TaVO₄ [No. 47] was studied in r2SCAN, where its D(E) averaged from about 0.4 eV below to about 0.4 eV above E_F equals 0.332 states/eV per atom, its spin polarization near E_F equals 74.14 % and its maximum atom-resolved spin moment equals 1.814 μ_B. Within PBEsol, Ba₂La₂MnO₆ [No. 139] (ε = -1.5% along [110], all other strain components zero) (remark: doubtful) is found to have a D(E) averaged from about 0.4 eV below to about 0.4 eV above E_F of 0.204 states/eV per atom and a spin polarization near E_F of -36.58 %. In3B5N8 [P3m1] was studied in revTPSS, where its D(E) averaged from about 0.4 eV below to about 0.4 eV above E_F equals 0.250 states/eV per atom. YTiZr₂ [No. 156] (-1% biaxial strain parallel to (0001)) was studied in PBE, where its D(E) averaged from about 0.4 eV below to about 0.4 eV above E_F equals 1.303 states/eV per atom, its elastic strain energy equals 1.885 meV atom⁻¹ and its ⟨σ_∥⟩ (tension positive) equals -1.330 GPa. Cd₃S₂Se [No. 10] (-2.4% biaxial strain parallel to (001)) was studied in PBE+rVV10L, where its D(E) averaged from about 0.4 eV below to about 0.4 eV above E_F equals 0.096 states/eV per atom. HfZr3S8 [P4/mmm] (at 5 GPa) was studied in PBE, where its D(E) averaged from about 0.4 eV below to about 0.4 eV above E_F equals 0.233 states/eV per atom. Mn₄CdO₈ [No. 12] was studied in PBE (remark: doubtful), where its D(E) averaged from about 0.4 eV below to about 0.4 eV above E_F equals 0.375 states/eV per atom and its spin polarization near E_F equals 46.92 %. Within PBE, Nb8CN7 [P-3m1] is found to have a D(E) averaged from about 0.4 eV below to about 0.4 eV above E_F of 0.273 states/eV per atom. NbTi₃O₈ [No. 12] (+1.5% biaxial strain parallel to (001)) was studied in revTPSS (remark: doubtful), where its D(E) averaged from about 0.4 eV below to about 0.4 eV above E_F equals 0.336 states/eV per atom and its spin polarization near E_F equals 47.14 %. Within PBEsol, MgTi₄O₈ [No. 166] (+1.5% biaxial (0001) strain at constant perpendicular cell length) is found to have a D(E) averaged from about 0.4 eV below to about 0.4 eV above E_F of 0.334 states/eV per atom, an elastic strain energy of 5.587 meV atom⁻¹ and a ⟨σ_∥⟩ (tension positive) of 5.373 GPa. SbVS₄ [No. 194] (ferromagnetic (0001) sheets with alternating magnetization) was studied in LDA, where its D(E) averaged from about 0.4 eV below to about 0.4 eV above E_F equals 0.626 states/eV per atom and its maximum atom-resolved spin moment equals 0.949 μ_B. MnTi₂O₄ [No. 227] (ε = +3% along [001], all other strain components zero) was studied in PBEsol, where its D(E) averaged from about 0.4 eV below to about 0.4 eV above E_F equals 0.537 states/eV per atom, its spin polarization near E_F equals -38.92 %, its maximum atom-resolved spin moment equals 4.125 μ_B, its elastic strain energy equals 6.513 meV atom⁻¹ and its σ (uniaxial, tension positive) equals 6.887 GPa. CrTiCN [No. 8] (+3.6% biaxial (001) strain at constant perpendicular cell length) was studied in PBEsol, where its D(E) averaged from about 0.4 eV below to about 0.4 eV above E_F equals 0.347 states/eV per atom, its maximum atom-resolved spin moment equals 1.722 μ_B and its ⟨σ_∥⟩ (tension positive) equals 21.41 GPa. Within LDA, Ba₄Zr₃TaO₁₂ [No. 229] is found to have a D(E) averaged from about 0.4 eV below to about 0.4 eV above E_F of 0.145 states/eV per atom. Within PBE, WMoZn12 [R-3m] (-4.5% biaxial strain in the (0001) plane, other dimensions held) (remark: doubtful) is found to have a D(E) averaged from about 0.4 eV below to about 0.4 eV above E_F of 0.360 states/eV per atom and a spin polarization near E_F of -9.68 %. WCo2Ni2Si7 [R3m] was studied in LDA, where its D(E) averaged from about 0.4 eV below to about 0.4 eV above E_F equals 0.336 states/eV per atom. W₃ReS₄Se₄ [No. 156] (-2% biaxial strain parallel to (0001)) was studied in r2SCAN+D3(BJ), where its D(E) averaged from about 0.4 eV below to about 0.4 eV above E_F equals 0.211 states/eV per atom, its elastic strain energy equals 9.862 meV atom⁻¹ and its ⟨σ_∥⟩ (tension positive) equals -4.360 GPa. Within PBE, TaV₂Si₃C₆ [No. 156] is found to have a D(E) averaged from about 0.4 eV below to about 0.4 eV above E_F of 0.328 states/eV per atom. Co₂Pt₂SiGe [No. 6] was studied in vdW-DF-cx, where its D(E) averaged from about 0.4 eV below to about 0.4 eV above E_F equals 0.684 states/eV per atom, its spin polarization near E_F equals -29.38 % and its maximum atom-resolved spin moment equals 0.764 μ_B. Ti3Co3SiGe2 [P-6] was studied in PBE, where its D(E) averaged from about 0.4 eV below to about 0.4 eV above E_F equals 0.772 states/eV per atom, its spin polarization near E_F equals 3.06 % and its maximum atom-resolved spin moment equals 0.180 μ_B. NaVS₂ [No. 12] (+1.5% biaxial strain parallel to (001)) was studied in PBEsol, where its D(E) averaged from about 0.4 eV below to about 0.4 eV above E_F equals 0.693 states/eV per atom, its maximum atom-resolved spin moment equals 1.565 μ_B, its elastic strain energy equals 2.626 meV atom⁻¹ and its ⟨σ_∥⟩ (tension positive) equals 1.584 GPa. CaLaAuSi3 [Amm2] (-2.25% biaxial strain in the (001) plane) was studied in LDA, where its D(E) averaged from about 0.4 eV below to about 0.4 eV above E_F equals 0.456 states/eV per atom and its ⟨σ_∥⟩ (tension positive) equals -3.289 GPa. Within PBE, PtNiSi₂ [No. 26] (remark: doubtful: the average over energy may be far from the value at the Fermi level itself, and can even change the other way) is found to have a D(E) averaged from about 0.4 eV below to about 0.4 eV above E_F of 0.294 states/eV per atom. Within GFN1-xTB (tight binding), NbW2MoS8 [Pmm2] is found to have a D(E) averaged from about 0.4 eV below to about 0.4 eV above E_F of 0.329 states/eV per atom, an arithmetic mean of the Voigt and Reuss shear moduli of 27.06 GPa, a modulus of elasticity (Hill average) of 70.17 GPa and a Poisson's ratio (Voigt–Reuss–Hill average) of 0.297. Within LDA, MnFePtNi [No. 47] ([100]–[010] shear strain: +6.75%) is found to have a D(E) averaged from about 0.4 eV below to about 0.4 eV above E_F of 1.143 states/eV per atom, a maximum atom-resolved spin moment of 2.663 μ_B, an elastic strain energy of 28.76 meV atom⁻¹ and a shear stress τ of 11.66 GPa. Ti₅W₃C₄ [No. 160] was studied in PBEsol, where its D(E) averaged from about 0.4 eV below to about 0.4 eV above E_F equals 0.673 states/eV per atom. NaNiO₂ [No. 63] (nonmagnetic calculation) was studied in LDA (remark: doubtful: the average over energy may be far from the value at the Fermi level itself, and can even change the other way), where its D(E) averaged from about 0.4 eV below to about 0.4 eV above E_F equals 0.680 states/eV per atom. Within vdW-DF-cx, HfZrCN [No. 8] (-0.8% uniaxial strain parallel to [100]) is found to have a D(E) averaged from about 0.4 eV below to about 0.4 eV above E_F of 0.228 states/eV per atom. Within RPBE, MnFe₂Ni₉ [No. 164] is found to have a D(E) averaged from about 0.4 eV below to about 0.4 eV above E_F of 0.770 states/eV per atom, a spin polarization near E_F of -43.48 % and a maximum atom-resolved spin moment of 3.413 μ_B. Zr₁₀Al₆O [No. 162] (-3.6% biaxial strain parallel to (11-20)) was studied in PBE, where its D(E) averaged from about 0.4 eV below to about 0.4 eV above E_F equals 0.792 states/eV per atom and its ⟨σ_∥⟩ (tension positive) equals -7.853 GPa. Within LDA, Pb13Si3 [P3m1] is found to have a D(E) averaged from about 0.4 eV below to about 0.4 eV above E_F of 0.419 states/eV per atom. Within PBE+D3(BJ), WReS₂Se₂ [No. 6] is found to have a D(E) averaged from about 0.4 eV below to about 0.4 eV above E_F of 0.393 states/eV per atom.